CH₃-treated Si dangling bond (C3 back-bonded) near the SiO₂/4H-SiC interface on the polar faces, 4H-SiC(0001) Si-face/SiO₂, interface no. 1, 0.8 Å on the semiconductor side
functional: HSE06
remark: one site in one model; shallow levels aren't counted; a lower structure may be missing; its depth differs with its charge
stable charge across the gap of 4H-SiC: 0.00 e